[HSE06 with spin–orbit coupling] Sn₀.₀₆₂₅Ge₀.₉₃₇₅–MgS₀.₇₅Se₀.₁₂₅Te₀.₁₂₅ heterointerface grown on In₀.₃₁₂₅Ga₀.₆₈₇₅As(110) (remark: this method failed a lab check: barrier for electrons): CBO (second layer − the first layer) = 0.745 eV
[DFT (r2SCAN)] SrMg₅Si₂ (#71), (010)-oriented surface: γ_surf = 0.7 J/m^2
[r²SCAN+rVV10 with HSE06 band edges] tetragonal AgIn₅Se₈ (001) covered by cubic TiN (100) (remark: this method failed a lab check: a barrier's change between two metals on one substrate): Schottky barrier to the conduction band = -0.420 eV, Schottky barrier to the valence band = 1.60 eV
[r²SCAN+rVV10 with HSE06 band edges] tetragonal ZrO₂ (001)/PuBr3-type DyCl₃ (001), coincidence cell 2 (remark: 4f levels left out): VBO (film − the substrate) = -1.15 eV, CBO (film − the substrate) = -0.241 eV
[DFT (r2SCAN)] Be on AlSb(001): γ_int = 1.61 J/m^2
[r²SCAN+rVV10 with HSE06 band edges] trigonal BaMg₂Sb₂ (0001) covered by hexagonal V₂AlC (0001), coincidence cell 2 (remark: this method failed a lab check: a barrier's change between two metals on one substrate): Schottky barrier to the conduction band = 0.0802 eV, Schottky barrier to the valence band = 1.09 eV
[r²SCAN+rVV10 with HSE06 band edges] cubic Cu₃VS₄ (110)/cubic InP (110): VBO (film − the substrate) = -0.196 eV, CBO (film − the substrate) = 0.424 eV
[r²SCAN+rVV10] PdSe₂/PtSe₂ bilayer: interlayer adhesion energy = 15.6 meV/Å², vertical distance between the layers = 3.26 Å, interface dipole potential step = -0.0348 eV